First-principles data

crystal  space group  system  theory  remark  result
Nb₅Sb₉Se₂₀  P1  -  r2SCAN+D4  -  mass density 5.71 g/cc; signed distance to the hull of all other phases (positive above) 79 meV/atom; electronic density of states at the Fermi level N(E_F) 0.15 per eV per atom
Ti2Ni3Sb3  Imm2  (100) surface, no spin  r²SCAN  -  work function φ 4.40 eV
Al₂Li₂MgS₅  P2₁  -  G₀W₀@r2SCAN  -  calculated direct bandgap E_g,dir (G0W0 with SOC) 5.93 eV; calculated G0W0+SOC direct–fundamental gap difference 0.00 eV
LaNa₂O₅P  Pna2₁  -  PBEsol  -  V/N 13.7 Å³/atom
AuBa₂Cu₅La₂  P-3m1  element: Au  r²SCAN  -  quadrupolar splitting in the ¹⁹⁷Au Mössbauer spectrum 2.88 mm/s
Co₇Hg₂La  R3m  -  r²SCAN  -  V/N 15.3 Å³/atom
Y4Sc3Pd4  Cmc21  -  r²SCAN  -  maximum atomic magnetic moment μ_max 0.17 Bohr magnetons; J_s 0.07 T; abs(P(E_F)) 21 %
K2In(HF2)S2  C2221  (510) surface  r2SCAN+rVV10  -  surface energy γ 0.48 J/m2
GaO₄P  I-4  -  HSE06  or more  smallest HSE06 direct gap between the first and second conduction bands near the band edge 3 eV
Cs2MgSe2  Ibam  -  r2SCAN+rVV10  -  G-modulus 5 GPa; Young's modulus E 14 GPa
Bi₃Mg₃Zr₂  P6₃/mcm  -  HSE06  -  calculated E_gap 0.00 eV
CuKO₉Si₄  C2/m  -  r²SCAN  -  net magnetization 0.00 μB per atom